{"formula": "a-In-Ga-O (cation ratio In:Ga = 1:2)", "case": "Ga atom (bonded to 5 O; 3.89 Å from the defect) at an O vacancy (charge 0; the missing O was bonded to 1 In and 2 Ga; nearest metals Ga at 1.6 Å, In at 1.7 Å, Ga at 1.9 Å, Ga at 3.0 Å and Ga at 3.4 Å)", "xc": "LAK on r2SCAN geometries", "remark": "such values missed their lab check; a learned potential made the glass; the sign means little, as η is near 1", "quadrupole interaction constant C_Q of the ⁷¹Ga nucleus [MHz]": -10.0}
{"formula": "amorphous Ga2O3 (a-Ga2O3)", "case": "Ga atom (bonded to 4 O at 1.85 to 1.87 Å), quenched structure 6, no defects", "xc": "r2SCAN with semicore states", "remark": "such values missed their lab check; a learned potential made the glass; the sign means little, as η is near 1", "quadrupole interaction constant C_Q of the ⁷¹Ga nucleus [MHz]": -20.3}